First-principles data

intermetallic ZrGa₂(010) surface (Cmmm, No. 65), thickness t = 6.5 Å by MACE-MPA-0 (machine-learned potential) → surface energy 1.3 J/m²